Q: What does r²SCAN give for the (10-12) surface of Zr5Sn3O (P63/mcm)?
A: The work function is 3.91 eV.

Task: estimate the r²SCAN result for monoclinic Hf₅ZrN₅(201) surface (#12).
Answer: work function 2.74 eV

Q: What does r²SCAN+rVV10 give for the (001) surface of Zr2Bi (I4/mmm)?
A: The work function is 3.33 eV.

Task: estimate the r²SCAN result for orthorhombic HfGe(111) surface (#63).
Answer: work function 4.18 eV

Q: What does r²SCAN give for tetragonal Sc₄ZrN₄(001) surface (#87)?
A: The work function is 2.57 eV.

Task: estimate the r²SCAN result for orthorhombic AcNiC₂(100) surface (#38) (ISPIN = 1).
Answer: work function 2.65 eV

Task: estimate the r²SCAN result for tetragonal TaWSi₄(111) surface (#123).
Answer: work function 4.10 eV

Q: What does GGA-PBEsol give for the (20-21) surface of Hf3Sn (P63/mmc)?
A: The work function is 4.12 eV.

Q: What does r²SCAN give for trigonal K₂Mo₉N₁₂(0001) surface (#162)?
A: The work function is 1.61 eV.

Task: estimate the r²SCAN result for hexagonal Zr₅Al₃C(21-30) surface (#193).
Answer: work function 4.44 eV

Task: estimate the r²SCAN result for the (170) surface of TbFeAl2 (Cmcm).
Answer: work function 3.27 eV

Q: What does r²SCAN give for cubic LiTiPt₂(111) surface (#225)?
A: The work function is 3.79 eV.